Computed values

Cs2SeI6 [No. 225] by r²SCAN → calculated band gap 1.01 eV
C10H8N6 [P21/c] by r²SCAN+D4 → calculated band gap 3.17 eV
ordered Sn0.5Ge0.5InP2 [No. 42], -3% (001) biaxial strain by HSE06 → calculated band gap 0.00 eV
NiPd4Co4 [No. 139] by PBEsol → calculated band gap 0.00 eV
GaAl7P2As6 [Pm] by HLE17 → calculated band gap 2.01 eV
AlB4N5 [No. 119], -1.5% equibiaxial strain in (100), other strain components zero by RS-DDH → calculated band gap 5.27 eV
Ta3B2 [No. 127], uniaxial [100] strain of +1% by r²SCAN+rVV10 → calculated band gap 0.00 eV
MgCd3O4 [Cmmm], Imma order by PBEsol → calculated band gap 0.00 eV